Task: estimate the DFT-r2SCAN result for C1 Ge2 Si2 Sn1 [Cm] (remark: doubtful: the cell and its end members may not have kept one structure).
Answer: Ge3Si2C–Sn3Si2C mixing energy (Cm endmembers as reference) 31.04 meV atom⁻¹